First-principles data

Compound, Space group, Functional, Average Fermi velocity [10⁵ m/s]
orthorhombic AgSnSb2, Cmmm, HSE06 hybrid DFT, 9.216